Calculated properties

We ran a search for surface states (r2SCAN) on Y2O2Te (I4/mmm) and found that its theoretical electronic gap of the surface is 1.36 eV.